Crystal  Space group  System  Method  IP [eV]
trigonal GaAl$_{2}$Sb$_{3}$ (11$\bar{2}$0)  P3m1  8.7-Å-thick slab  HSE06  5.18
rhombohedral GaBAsSb (11$\bar{2}$0)  R3m  7.6-Å-thick slab  HSE06@PBE  5.10
TiCrBr$_{5}$Cl  -  nanosheet  PBEsol  4.97
Si (1 1 1)  -  9.4 Å thick hydrogen-passivated film  rSCAN  5.03
GaAl4As5  Imm2  (010) surface, 10.1 Å film  PBE  5.20
GeS  -  sheet  PBEsol  4.55
MoSSe  -  nanosheet  BLYP  5.39
ordered Cd$_{0.5}$Hg$_{0.5}$S  -  thin film exposing the (11$\bar{2}$0) face, thickness of about 8 Å, with substitution of the outermost S by Se  rSCAN  6.05
hexagonal ordered Si$_{0.5}$Sn$_{0.5}$ (10$\bar{1}$0)  P6$_{3}$mc  11.0 Å thick hydrogen-passivated film  PBE  4.46
wurtzite MgTe (10$\bar{1}$0)  P6$_{3}$mc  4.0-Å-thick slab  WC  5.85
orthorhombic ordered ZnS$_{0.6}$Se$_{0.2}$Te$_{0.2}$ (0 1 0)  Imm2  3.9-Å-thick slab  PBEsol  5.11
CdZnSSe  R3m  (11-20) surface, 12.0 Å film  HSE06@PBE  6.25
monoclinic BiSbTe$_{3}$  P2/m  nanosheet, 1 monolayer  PBE+D3(BJ)  5.10
ilmenite-type MgTiO$_{3}$ (0001)  -  9.2-Å-thick slab  BLYP  5.80
MgZnO2  R3m  (11-20) surface, 8.1 Å film  r2SCAN  5.59
KAgBr2  P-3m1  (10-10) surface, 3.7 Å film  PBEsol  5.26
rock-salt SrO  Fm-3m  (110) surface, 7.2 Å film  r2SCAN  3.29
monoclinic MgV$_{2}$O$_{6}$ (0 1 0)  C2/m  5.2-Å-thick slab  PBEsol  7.64
monoclinic BiSb$_{3}$Se$_{2}$Te$_{4}$  Cm  nanosheet, 2 monolayers  PBE+D3(BJ)  4.79
beta-Ga2O3  C2/m  (110) surface, 9.0 Å film  PBE  6.85
Sc3InAlN5  Imm2  (010) surface, 4.5 Å film  HSE06  4.50
cubic K$_{2}$SiF$_{6}$ (1 1 0)  -  8.6-Å-thick slab  PBEsol  8.31
trigonal ordered In$_{0.5}$Ga$_{0.5}$N (11$\bar{2}$0)  P3m1  5.0-Å-thick slab  PBEsol  5.34
zinc blende CdO (1 1 0)  -  10.8-Å-thick slab  HSE06+D3(BJ)  6.54
LiSi$_{2}$N$_{3}$  -  thin film exposing the (110) face, thickness t ≈ 9 Å (ordered-cell indices)  PBE  5.51
gamma-Y$_{2}$Si$_{2}$O$_{7}$ (0 1 0)  -  16.2-Å-thick slab  AM05  6.20
orthorhombic ordered Hf$_{0.5}$Zr$_{0.5}$O$_{2}$ (1 0 0)  Pmmn  7.1-Å-thick slab  LDA  6.03
cubic K$_{2}$S (1 1 1)  Fm$\bar{3}$m  8.5-Å-thick slab  LDA  3.46
orthorhombic ordered Sn$_{0.5}$Si$_{0.5}$O$_{2}$ (0 1 0)  Cmmm  16.3-Å-thick slab  PBE  7.13
tetragonal ordered Na$_{2}$S$_{0.5}$Se$_{0.5}$ (1 0 1)  P4/mmm  7.7-Å-thick slab  PBEsol  4.03
orthorhombic ordered AlP$_{0.6}$As$_{0.4}$ (1 0 0)  Imm2  7.9-Å-thick slab  rSCAN  5.94
orthorhombic Si$_{3}$Ge$_{2}$Sn (1 0 0)  Imm2  4.1 Å thick hydrogen-passivated film  HSE06  5.29